Computed values

Task: estimate the r2SCAN meta-GGA result for L10 MnIr.
Answer: energy of formation -0.5 eV per atom

Task: estimate the r2SCAN meta-GGA result for orthorhombic CaHfO3 [Pnma].
Answer: net moment 0.0 μB per atom

Q: What does r2SCAN meta-GGA give for Mg5Se4S [Immm]?
A: The energy of formation is -1.5 eV per atom.

Task: estimate the r2SCAN+rVV10 result for Ba2S3 [I41md].
Answer: energy of formation -2.0 eV per atom